Formula; Symmetry; System; Method; Mean atomic volume [Å³ per atom]
tetragonal Zr4TiIn; P4/mmm; -; MACE-MPA-0 (machine-learned potential); 22.0
Zr2Ir2BiSb; P-4m2; -; DFT-PBEsol; 21.3
monoclinic HgPb2I2Cl2; Cm; -; HISS; 40.8
LaAu2GeSi; I4mm; -; HISS; 20.0
cubic MgLaZnIn; F-43m; -; hybrid DFT (HSE06); 24.5
W3Ge; P4/mmm; -; DFT (r2SCAN); 15.5
SrCaO2; R-3m; -; DFT-PBEsol; 15.1
tetragonal AuGaTe2; I-42d; [110] axis strained uniaxially by +3.6%; MACE-MPA-0 (machine-learned potential); 31.5
zinc-blende CoN; -; at a pressure of 6 GPa; rSCAN; 9.2
monoclinic SnPtS2Te2; P2/m; -; r²SCAN+D3(BJ); 25.8
cubic NaCaCdSb; F-43m; -; HSEsol; 26.6
trigonal TiSn3S5Se3; P3m1; -; rVV10; 24.0